DFT results

At the optB86b-vdW on r2SCAN geometries level, Ga migration by the vacancy mechanism in NiAl (space group Pm-3m) (on Ni's site, paired with a vacancy of Ni) (remark: the same calculation in r2SCAN missed its lab check; an upper bound) shows an activation energy for diffusion with a frozen-in vacancy concentration of 2.48 eV.
At the r2SCAN ΔSCF on r2SCAN+rVV10 geometries level, an O atom (in C2H6GaO; bonded to H and Ga, and to Ga of the surface) of the adsorbed product of the step O-GaEt2* + H2O → O-GaEt(OH)* + C2H6 (earlier: GaEt3 binds at O-H and loses Et as C2H6) on a-InGaZnO₄ (6.9 OH/nm²) (adsorbate coverage of 0.86 per nm²) (remark: its lab check passed, but had no case like this; one small patch, and a learned potential made the glass; the surface is metastable, as it has a lower form; the product may have lower forms) shows an O 1s core ionization energy (relative to the vacuum level of the surface with no adsorbate, calibrated using one experimental peak) of 537.67 eV, an O 1s relative binding energy (substrate line set to zero) of 3.12 eV, an O 1s CLS in the initial-state approximation, relative to the substrate peak of 1.52 eV and an O 1s XPS shift due to final-state effects, measured from the substrate's own peak of 1.60 eV.
At the r2SCAN+rVV10//rev-vdW-DF2 level, the reaction CCHCHCHC* → CHCHCHC* + C* on Rh(111) precovered with 4.0 N per nm² (1.01 nm² cell) (remark: not checked against measurements; the layer rearranges into a higher form than its reference, and a lower one may exist; the slab's lower magnetic state isn't used) shows a ΔrE for separately adsorbed species of 0.83 eV.
According to rev-vdW-DF2, the reaction cyclo[C(CHCH3)CHCHCHCHCH]* → cyclo[C(CHCH2)CHCHCHCHCH]* + H* on Ru(0001) precovered with 2.0 CN per nm² (A = 1.02 nm²) (remark: not checked against measurements) has a ΔrE for separately adsorbed species of -0.33 eV.
At the DD-r2SCAN level, a substitutional Pd impurity at the Si site in quartz (SiO₂) (space group P3₂21, no. 154) (lowest-energy structure taken separately for each charge) (remark: the spin is unsure; the supercell may bias an open shell's anisotropy; not checked against measurements) shows a lowest principal elastic dipole moment at charge 0 (positive sign: defect expands the lattice) of -5.8 eV, a second-largest principal component of the elastic dipole tensor for charge state 0 (positive if the defect expands the lattice) of 3.1 eV and a highest principal component of the elastic dipole tensor, P_max (charge state 0, positive for expansion of the host) of 7.3 eV.
At the r2SCAN+rVV10//PBE0-D3(BJ) level, the gas-phase reaction cyclo[CH2CHCHCH2CHCHCHCH] → cyclo[CCCH2CHCHCH2CHCH] + H2 (remark: not checked against measurements) shows an enthalpy change for the reaction at 298 K of 225.8 kJ mol⁻¹.
According to DD-PBE0 on HSE06 geometries, a vacancy of Zn in wurtzite ZnO (space group P63mc) (charge -1, spin 1/2, about Cs symmetry, nucleus: Zn with 4 O at 1.92 to 2.01 Å, 2.01 Å from the atom with the most spin) (remark: the isotropic part lacks core polarization) has an a_iso(⁶⁷Zn) of -17.8 MHz and an axial hyperfine parameter b(⁶⁷Zn) (where A∥ = a + 2b) of 2.31 MHz.
According to B2GP-PLYP-D3(BJ)//ωB97X-D3(BJ), the ionizing collision of an electron with a free AsHCl₂ molecule producing AsCl₂ + H⁺ + 2e (remark: not checked against measurements) has a thermochemical reaction threshold ΔE(0 K) of 16.25 eV.
According to DFT (r2SCAN), He in an interstitial position in orthorhombic TiSi₂ (space group Fddd, no. 70) (helium pressure of 1 bar, provided no compound is formed) (remark: not checked against measurements) has a log₁₀ solubility of He (He/host atomic ratio) at 100 °C of -60.1, a log₁₀ solubility of He (He/host atomic ratio) at 400 °C of -36.0 and a log₁₀ solubility of He (He/host atomic ratio) at 800 °C of -24.7.
At the r2SCAN+rVV10 level, Ge-for-Se substitution in a freestanding 2H-phase WSe₂ monolayer (remark: such values missed their lab check) shows a (+1/0) defect level above the top of the valence band of -0.27 eV, a (+1/0) defect level below the bottom of the conduction band of 1.97 eV, an ε(+1/0) − E_vac of -5.61 eV, a (0/-1) defect level above the top of the valence band of 0.75 eV, a (0/-1) defect level below the bottom of the conduction band of 0.96 eV and an ε(0/-1) − E_vac of -4.60 eV.
According to transition-state theory on HSE06-D3(BJ)//r2SCAN+rVV10, RuO4 adsorbed on NH₂/NH-terminated amorphous Si₃N₄ (4.3 NH₂/nm², 4.3 NH/nm²) (1.16 nm² supercell, gas pressure 10 Pa) (remark: not checked against measurements; an electron probably moves on adsorption; its electronic state is in doubt; one patch of a glass that a learned potential made; the slab has a lower form) has a log10(equilibrium coverage) of the molecularly adsorbed species at 250 °C, as a fraction of sites and with reactions neglected of -7.1.
At the PBEsol ΔSCF on r2SCAN+rVV10 geometries level, a W atom (in C5O5W; bonded to 5 C, and to 3 W of the surface) of the adsorbed product of the step W(CO)6 → W(CO)5* + CO* on adsorbate-free W(110) (adsorbate coverage of 0.88 per nm²) (remark: its lab check passed, but had no case like this; the product may have lower forms; less sure for a transition metal in a compound) shows a binding energy of the W 4f7/2 photoemission line (zero at the Fermi level, calibrated using one measured line) of 31.03 eV and a W 4f7/2 relative binding energy (substrate line set to zero) of -0.36 eV.
At the transition-state theory on CCSD(T)//PBE0-D3(BJ) level, the gas-phase reaction InMe2(NHiPr) → InMe2(NH2) + propene (remark: not checked against measurements) shows a log10 of the high-pressure-limit unimolecular rate constant k∞ in s⁻¹ at 200 °C of -16.8, a log10 of the high-pressure-limit unimolecular rate constant k∞ in s⁻¹ at 300 °C of -11.5 and a log10 of the high-pressure-limit unimolecular rate constant k∞ in s⁻¹ at 400 °C of -7.8.
According to DFT (r2SCAN), Sc substituting for Al at the Al₃Sc(111)/N-terminated WC-type TaN(0001) coincidence interface (one antisite in an interface area of 0.87 nm², surface-cell ratio 1:4, relative rotation 0°, mismatch accommodated in TaN (-1.6%, -1.6%)) (remark: this method missed its lab check; an idealized interface, with no sites tried inside the TaN; the conductor would break within itself first; the fracture surfaces are metastable) has a ΔW_sep per antisite (Rice–Wang), antisite on the TaN fracture surface, negative if embrittling of -2.90 eV and a change in the work of separation per unit area, antisite atom on the TaN fracture surface of -0.54 J m-2.
At the r2SCAN+rVV10 with HSE06 band edges level, a substitutional C impurity at the Te site in alpha-MoTe₂ shows a (0/-1) defect level above the top of the valence band of 0.97 eV and a (0/-1) defect level below the bottom of the conduction band of 0.22 eV.
At the ωB97M-V/SMD//B3LYP-D4 with no outer waters level, the [Co(C₂O₄)₂(H₂O)₂]²⁻ anion in water (octahedral, quartet, ligand bound by 4 carboxyl O; ligand, in any protonation state: oxalate) shows an E_HOMO of -9.036 eV, a lowest virtual orbital energy εL (possibly a diffuse state) of 0.801 eV, a ΔG_solv (implicit solvent) of -878.8 kJ mol⁻¹ and a dipole moment in the center-of-mass frame of 19.03 D.
According to ωB97M-V//ωB97X-D3(BJ) (ωB97X-V for some structures), the protonolysis channel of the gas-phase WCl₆ + CH₃CH(CH₃)OH reaction leading to W(CH₃CH(CH₃)O)Cl₅ + HCl (remark: this method missed its lab check on activation energies) has an activation enthalpy at 298 K relative to the separated reactants on the singlet surface of 54.4 kJ mol⁻¹.
According to rev-vdW-DF2, the band of the Si-H stretch of SiH bonded to Ge and two Si (one mode per cell) at the reacting site before the step Cl* + H* → HCl(g) (at two bonded surface atoms (Si-Cl and Ge-H)) on Si(110) surface with all other sites capped by H (simulation cell of 1.3 nm²) (remark: not checked against measurements) has an absolute IR intensity A per cell (E-field perpendicular to the surface) of 6.4 km/mol.
At the rev-vdW-DF2 level, the H-transfer step from adsorbed CH₃C(O)CHCHCHCH to the Ir(211) surface, CH₃C(O)CHCHCHCH* → CH₂C(O)CHCHCHCH* + H* shows a C-H bond length in the transition state (breaking bond) of 1.50 angstrom, a TS imaginary mode frequency with a frozen slab (absolute value) of 692 cm^-1, a total net Bader charge of the adsorbed species in the TS geometry of -0.65 e and a zero-point vibrational energy correction to the forward reaction barrier of -0.13 eV.
At the harmonic transition-state theory on RPBE//rev-vdW-DF2 level, the reaction RuF4* → RuF3* + F* on Al-terminated RuAl(100) precovered with 11.2 F per nm² (1.07 nm² cell) (remark: the surface itself rearranges; the layer rearranges into a higher form than its reference, and a lower one may exist) shows a log10 of the forward rate coefficient in s⁻¹ at 200 °C of 5.3, a log10 of the forward rate coefficient in s⁻¹ at 300 °C of 6.8, a log10 of the forward rate coefficient in s⁻¹ at 400 °C of 7.8 and a log₁₀(k_−1/s⁻¹), reverse step, per site with θ = 1 for each reacting adsorbate, T = 300 °C of 6.4.
According to hybrid DFT (HSE06), H in an interstitial position complexed with O in an interstitial position in 4H-SiC (space group P6₃mc, no. 186) (4H polytype, charge 0, spin 1/2, about C1 symmetry, nucleus: C with 4 Si at 1.89 Å, 3.62 Å from the atom with the most spin) (remark: this charge is never the stable one) has a ¹³C isotropic hyperfine parameter a_iso of 30.7 MHz, a ¹³C anisotropic hyperfine parameter b (A∥ = a + 2b) of 0.18 MHz, a Voronoi spin population of the atom of 0.005 electrons and a l = 0 projected spin population in the atom's PAW sphere of 0.004 electrons.
At the HSE06-D3(BJ)//r2SCAN+rVV10 level, the reaction PhSH → SPh* + H* (by S-H scission; PhSH = benzenethiol) on a-HfO₂ (6.7 OH/nm²) (supercell area of 1.19 nm²) (remark: not checked against measurements; one patch of a glass that a learned potential made) shows an adsorbed-product state energy with respect to the isolated reactants of -1.26 eV.
At the DFT (LDA) level, baddeleyite-type TiO2 with 4 Hf for Ti in 8 formula units (one quasi-random cell, stress-free) (remark: not checked against measurements; functionals give different forms of the baddeleyite-type cell; these methods wrongly put other TiO2 phases below rutile; the baddeleyite-type cell's phonons weren't tested) shows a total energy with respect to the rutile phase of -146.2 meV per formula unit.
At the DFT (r2SCAN) level, a freestanding 0.48 nm thick membrane with (0001) surface orientation, made of hexagonal MoP (space group P6̄m2, no. 187) (3 atomic planes, both outermost planes Mo, [11̄00] transport at 300 K) (remark: not checked against measurements) shows a ballistic electrical conductance per unit transverse length of 7.32 G₀/nm, a ballistic conductance per unit area of 1.19 ×10¹⁵ S/m², a ballistic G/A as a fraction of the bulk value of 2.00 and a (σ/τ)/(σ/τ)_bulk at equal constant τ of 1.55.